First-principles data

(0 0 1) intermetallic CrIr2 surface (Cmcm, no. 63), 4.2 Å slab by PBEsol -> surface energy 2.83 J/m2
LaPtPdAl2 (P4/nmm), (100) surface, 8.7 Å film by r2SCAN+SOC -> surface energy 1.33 J/m2
(1 1 0) intermetallic BaCa2Mg surface (P4/mmm, no. 123), 5.5 Å slab by r2SCAN -> surface energy 0.43 J/m2
Mo3CoNi2Si3 (Imm2), (100) surface, 7.4 Å film by HSE12 (remark: doubtful: it includes the strain energy of another functional's geometry) -> surface energy 2.00 J/m2